DFT results

Within r2SCAN, a neutral Ni vacancy in Zn<sub>2</sub>Ni<sub>2</sub>Ca<sub>3</sub>Sb<sub>4</sub> (P-3m1) (33-atom supercell, elemental reference states) is found to have a defect formation energy of 0.12 eV.
A neutral Mn-on-Cu antisite in CuMn2Se4 (Fd-3m) (28-atom cell) was studied in PBEsol, where its density of states within about 0.4 eV of the Fermi energy equals 0.727 states/eV per atom, its spin polarization near the Fermi level equals -43.87 %, its net spin magnetization integrated over the cell equals 24.17 μB and its maximum spin magnetic moment on a single atom equals 3.522 μB.
Within HSEsol, the (100) SnNi<sub>2</sub>Zr<sub>2</sub> surface (P4<sub>2</sub>/mnm) (t<sub>film</sub> = 10.5 Å) (remark: doubtful: it includes the strain energy of another functional's geometry) is found to have a surface energy per unit area of 2.18 J m⁻².
The (100) surface of NbW4Mo (C2/m) (11.7 Å film) was studied in HSE06, where its density of states within about 0.2 eV of the Fermi energy equals 0.468 states/eV per atom.
Within WC, a (11-20)-cut slab of SnAlBaH (film thickness ~11 Å, plane indexed on the ordered lattice, Cl replacing the outermost H atoms) is found to have an EA of 3.52 eV.
The (10-10) surface of Zr3Mn3Ge2Si (P-62m) (22.7 Å film) was studied in HSE06, where its density of states within about 0.2 eV of the Fermi energy equals 0.260 states/eV per atom, its spin polarization near the Fermi level equals -4.36 % and its maximum spin magnetic moment on a single atom equals 3.807 μB.
Within HISS, Fe substituting for Ni (site 1 of 2) in Al<sub>16</sub>Ni<sub>7</sub>Ti<sub>6</sub> (Fm-3m) (1 of 7 replaced) is found to have a density of states within about 0.4 eV of the Fermi energy of 0.277 states/eV per atom.
Within PBEsol, Co5NiCu (R3m) is found to have a density of states within about 0.2 eV of the Fermi energy of 0.994 states/eV per atom, a spin polarization near the Fermi level of -67.46 % and a maximum spin magnetic moment on a single atom of 1.682 μB.
A neutral N vacancy (site 3 of 3) in ordered Hf<sub>0.25</sub>Ti<sub>1.75</sub>N (Imm2) (supercell size: 36 atoms) was studied in r²SCAN+SOC, where its density of states within about 0.4 eV of the Fermi energy equals 0.520 states/eV per atom.
the (100) Tl<sub>2</sub>MgSiSe<sub>4</sub> surface (I-42m) (t<sub>film</sub> = 7.9 Å) was studied in HSE06, where its theoretical band gap equals 1.60 eV.
Mg substituting for Mn in LaMnAl3 (R-3m) (1 in 7) was studied in PBEsol (remark: doubtful: the average over energy may be far from the value at the Fermi level itself, and can even change the other way), where its density of states within about 0.4 eV of the Fermi energy equals 0.356 states/eV per atom.
The (001) surface of NbPt8 (I4/mmm) (7.8 Å film) was studied in PBEsol, where its density of states within about 0.2 eV of the Fermi energy equals 1.062 states/eV per atom.
the (100) Mo<sub>2</sub>WGe<sub>4</sub>Si<sub>2</sub> surface (Fmm2) (t<sub>film</sub> = 9.2 Å) was studied in PBEsol, where its density of states within about 0.2 eV of the Fermi energy equals 0.619 states/eV per atom.
Al substituting for Sn (site 1 of 4) in ordered Sn<sub>0.5</sub>Ge<sub>0.125</sub>Si<sub>0.375</sub> (R3m) (1 of 16 replaced) was studied in PBEsol, where its unit-cell edge length a equals 4.184 Å, its c lattice constant equals 42.39 Å, its mean distance between the dopant and its 4 nearest neighbours equals 2.596 Å and its atomic volume change ΔΩ/Ω<sub>0</sub> equals -1.254 %.
A neutral In vacancy in Cu3Au-type InSc<sub>3</sub> (32-site supercell, μ_Sc at the Sc-rich limit) was studied in LAK (remark: doubtful: it includes the strain energy of another functional's geometry), where its defect formation energy equals 2.86 eV.
Within HSE12s, a (10-10)-cut slab of GaY<sub>6</sub>As<sub>2</sub> (film thickness ~14 Å, plane indexed on the ordered lattice, La replacing the outermost Y atoms) is found to have a density of states within about 0.2 eV of the Fermi energy of 0.932 states/eV per atom.
Substitutional Al in Ag (Fm-3m) (1 of 27 replaced) was studied in rVV10 (remark: doubtful: it includes the strain energy of another functional's geometry), where its substitution energy equals -0.12 eV.
NaLi2Rh3S6 (R-3) was studied in SOGGA, where its direction-averaged hole mass m<sub>h</sub> (harmonic mean) equals 1.229 m₀, its G<sub>VRH</sub> equals 38.59 GPa, its Hill-averaged Young's modulus equals 99.05 GPa, its max. Γ phonon freq. (computed cell) equals 366.0 cm-1, its mixing enthalpy with respect to P-3m1 LiRhS<sub>2</sub> and P-3m1 NaRhS<sub>2</sub> equals 17.80 meV/atom and its polycrystalline Poisson's ratio ν (Hill average) equals 0.283.
Sn<sub>3</sub>TiS<sub>3</sub>Se<sub>5</sub> (Pm) was studied in r²SCAN+rVV10 (remark: doubtful: it includes the strain energy of another functional's geometry), where its formation energy from the elements equals -0.68 eV per atom.
Pb<sub>2</sub>SeO<sub>4</sub>F<sub>2</sub> (C2/c) was studied in HSE06, where its formation energy from the elements equals -1.42 eV per atom.
Mn<sub>4</sub>NbZr (P-3m1) was studied in r2SCAN (remark: doubtful: the cells may be in different spin or electronic states, so their differences needn't come from the stated change), where its density of states within about 0.4 eV of the Fermi energy equals 0.855 states/eV per atom, its G<sub>VRH</sub> equals 92.62 GPa, its Hill-averaged Young's modulus equals 206.0 GPa, its C11 equals 226.9 GPa, its C12 equals 11.66 GPa and its C13 equals 28.30 GPa.
Hg<sub>4</sub>Pt<sub>4</sub>Zr (I4/mmm) was studied in PBEsol, where its density of states within about 0.4 eV of the Fermi energy equals 0.652 states/eV per atom.
the (100) WNbB surface (Cmcm) (t<sub>film</sub> = 8.1 Å) was studied in r2SCAN, where its mean NN distance equals 2.226 Å, its height difference between the highest and lowest nuclei in the film equals 6.404 Å and its shortest nearest-neighbor distance equals 1.793 Å.
Zn substituting for Au (site 1 of 2) in Au<sub>4</sub>LaBa (I-4m2) (1 of 20 replaced) was studied in PET-MAD-S 1.6 (machine-learned potential), where its substitution energy equals 0.28 eV.
A (101)-cut slab of Ir<sub>2</sub>Ti<sub>2</sub>Mg (thickness ≈ 11 Å, indices referred to the ordered cell) was studied in HSE06, where its work function equals 3.75 eV.
A (001)-cut slab of ThC (~8 Å thick, outermost Th replaced by Y) was studied in HSE12s+SOC, where its density of states within about 0.2 eV of the Fermi energy equals 0.483 states/eV per atom.
Within rMS-RPBEl, Zr2Te5S (Pm) (remark: doubtful: it includes the strain energy of another functional's geometry) is found to have a formation energy from the elements of -0.79 eV per atom.
Ni<sub>2</sub>VTiSi<sub>4</sub> (I4/mmm) was studied in PBEsol, where its formation energy from the elements equals -0.50 eV per atom.
Ga substituting for Si (site 4 of 4) in SnSi2Ge3 (Pm) (25% Ga) was studied in r2SCAN, where its unit-cell edge length a equals 7.147 Å, its unit-cell parameter b equals 3.988 Å, its c lattice constant equals 10.01 Å, its mean distance between the dopant and its 4 nearest neighbours equals 2.477 Å and its atomic volume change ΔΩ/Ω<sub>0</sub> equals 1.068 %.
D024 Pt<sub>3</sub>Ti (P6<sub>3</sub>/mmc) was studied in OFR2 (remark: doubtful: the average over energy may be far from the value at the Fermi level itself, and can even change the other way), where its density of states within about 0.4 eV of the Fermi energy equals 0.539 states/eV per atom.
The (001) surface of Pb4S3Se (P21/m) (11.9 Å film) was studied in MS2, where its EA equals 3.16 eV.
the (010) Al<sub>2</sub>GaAsSb<sub>2</sub> surface (Cm) (t<sub>film</sub> = 8.5 Å) was studied in PET-OMat-S (machine-learned potential), where its surface energy per unit area equals 0.54 J m⁻².